Computed values

Calculations on neutral Cu in an interstitial position (Cu_{i}) in Cs2NaAsBr6 (Fm-3m, no. 225) (30-atom supercell) with BEEF-vdW yield a net spin magnetisation per cell of 0.999 Bohr magnetons and a largest local spin magnetic moment μ_spin of 0.249 Bohr magnetons.
Calculations on the (001) face of IrCo (Pnma, no. 62) (film thickness 10.3 Å) with HISS (remark: doubtful) yield a WF of 4.56 eV.
Calculations on a 2D sheet of Zr3TiS8 (R-3m, no. 166) (1-layer) with r2SCAN+D3(BJ) yield a CBM depth below vacuum of 5.61 eV.
With HSE03, we obtain for neutral Ag on the Al site (AgAl) in La3AgAl3Ge2 (P31m, no. 157) (27-atom supercell) a mean density of states in a window of roughly ±0.4 eV centred on E_F of 0.397 states/eV per atom.